| Formula | Symmetry | Method | Result |
|---|---|---|---|
| Bi2O2Se | I4/mmm | HSE06+D3(BJ) | calculated band gap Eg 1.2 eV |
| ordered Hf₀.₂₅Zr₀.₇₅C | Pm3̄m | GGA-PBEsol | cell volume per atom 13 Å³ per atom |